With r²SCAN+rVV10, we obtain for bare TiN(100) (remark: the program warned about an electronic state) a d-band centre of top-layer Ti with respect to E_F of 0.83 eV.